| Crystal | Symmetry | Theory | Result |
|---|---|---|---|
| La8Te11S | C2 | DFT-HSE06 | average distance from Te to its 4 nearest neighbors 3.226 Å; average distance from S to its 4 nearest neighbors 2.946 Å |
| monoclinic Ag2In2STe3 | C2, No. 5 | DFT-HSE06 | average distance from Te to its 4 nearest neighbors 2.810 Å |
| monoclinic Ba4Cu8Te5Se3 | Pm, No. 6 | DFT-PBEsol | average distance from Te to its 4 nearest neighbors 2.628 Å |
| Cd10S2Te3Se5 | Pm | DFT-r2SCAN | average distance from Te to its 4 nearest neighbors 2.795 Å; average distance from Se to its 4 nearest neighbors 2.665 Å |
| triclinic Zn5Te2SSe2 | P1, No. 1 | DFT-PBEsol | average distance from Te to its 4 nearest neighbors 2.607 Å |
| monoclinic Cd4MgS3TeSe | Cm, No. 8 | DFT-HSE06 | average distance from Te to its 4 nearest neighbors 2.778 Å; average distance from Se to its 4 nearest neighbors 2.637 Å |
| triclinic In6Te3SeS4 | P1, No. 1 | DFT-r2SCAN | average distance from Te to its 4 nearest neighbors 2.946 Å |
| triclinic Co8P8Te5Se3 | P1, No. 1 | DFT-HSE06 | average distance from Te to its 4 nearest neighbors 2.501 Å |
| triclinic Cd4FeOTe3Se | P1, No. 1 | DFT-r2SCAN | average distance from Te to its 4 nearest neighbors 2.788 Å |
| H2Al2TeSeO10 | C2 | DFT-r2SCAN | average distance from Te to its 4 nearest neighbors 1.806 Å; average distance from Se to its 4 nearest neighbors 1.650 Å |
| Cd4HgS2Te3 | Cm | DFT-r2SCAN | average distance from Te to its 4 nearest neighbors 2.824 Å |
| monoclinic Cu2Ga2TeS3 | C2, No. 5 | DFT-r2SCAN | average distance from Te to its 4 nearest neighbors 2.563 Å; average distance from S to its 4 nearest neighbors 2.318 Å |